[derived from AMSET without the carriers' screening of phonons (r2SCAN's bands fitted to HSE06's, with spin-orbit coupling), and from the phonons' Boltzmann equation (r2SCAN+rVV10)] InGa3Te4 [P63mc]: dimensionless figure of merit at 600 K, optimised over electron concentration, with the phonon thermal conductivity scaled from 300 K = 0.297
[r²SCAN] Cr1 Fe1 O6 Te1 [P-42_1m, tetragonal], (101) slab: specific surface energy = 1.4 J m⁻²
[r²SCAN] Bi4 Cs3 [Immm, orthorhombic]: cell volume per atom = 52 Å³ per atom
[r2SCAN+U] O9 Pt4 V2 [C2/c, monoclinic]: mean free path at which the normalized cumulative κph reaches 0.5 at 300 K in r²SCAN+U BTE calculations = 41.9 nm, four-phonon scattering fraction for heat-carrying modes at 300 K from the Boltzmann transport equation with r2SCAN+U = 6.9 %
[AMSET without the carriers' screening of phonons (r2SCAN's bands fitted to HSE06's, with spin-orbit coupling)] Be2 Mg1 Te3 [Cc, monoclinic]: AMSET-calculated hole mobility μh at 600 K = 38 cm2/V·s, p-type PF_max (AMSET, 600 K) = 13.2 μW/(cm K²), Seebeck coefficient calculated with AMSET at 600 K and a hole concentration of 10¹⁹ cm⁻³ = 366 μV K⁻¹, figure of merit zT at 600 K and optimal hole doping, using an assumed value of κl = 0.53, hole drift mobility along the second-best axis at T = 600 K from AMSET = 33 cm2/V·s, polar optical phonon scattering rate of holes in the pure crystal at 600 K = 75.7 per ps
[perturbation theory (r2SCAN)] Ga2Te2Se [Cc]: optical dielectric constant (AMSET input) = 8.4
[r2SCAN, with independent particles] Rh3 Sr2 Zn1 [R-3m, rhombohedral]: optical constant k of the film at 193 nm = 1.64, optical constant n of the film at a wavelength of 193 nm = 1.16, thickness giving an optical density (OD) of 3 at a wavelength of 193 nm = 68 nm
[HSE] F1 Lu1 S1 [R-3m, rhombohedral]: highest zone-centre vibrational wavenumber from HSE06, excluding the LO shift = 460 cm-1, HSE06 Raman efficiency of the most intense line above 50 cm⁻¹ = 190.9 10⁻⁹ per cm and steradian, sum of HSE06 scattering efficiencies of all Raman peaks above 50 cm⁻¹ excluding longitudinal optical phonons = 234.9 10⁻⁹ per cm and steradian, integrated intensity of the strongest Raman mode normalized to the total spectral area, calculated with HSE06 = 81 %, wavenumber of the most intense Raman band calculated with HSE06 = 218 cm-1